[DFT-r2SCAN] Mn2Au4Zn3 (#12): mean Zn-site bond distance (CN = 12) = 2.828 angstrom